Calculated properties

DD-r2SCANH with spin-orbit coupling run on Ag3PO4 (P-43n), on the r2SCAN structure finished: calculated band gap = 2.73 eV
rev-vdW-DF2 run on Bi2Ge3O9 (P63/m) finished: calculated band gap = 2.95 eV
r2SCAN0 run on K3Cr2P3S12 (P21/c) (remark: it relaxed far from the starting structure) finished: calculated band gap = 4.04 eV
HSE06 run on zincochromite (zinc chromite), on the r2SCAN+U structure finished: calculated band gap = 4.62 eV